ZrTiO4 [Cmmm], +0.8% biaxial strain in the (100) plane
functional: GGA-PBEsol
V/N: 12 Å³/atom